Calculated properties

Calculations on gaseous AsF2Cl⁺ (doublet, cation of: chlorodifluoroarsine) with ωB97X-D3(BJ) yield a distance from the arsenic centre to a ligand fluorine atom of 1.666 angstrom, a r(As-Cl) of 2.060 angstrom, a θ(Cl–As–F) of 109 deg and a F-As-F bond angle of 103 deg.

Calculations on gaseous AsF2⁺ (singlet, cation of: arsenic difluoride) with ωB97X-D3(BJ) yield a distance from the arsenic centre to a ligand fluorine atom of 1.657 angstrom and a F-As-F bond angle of 98 deg.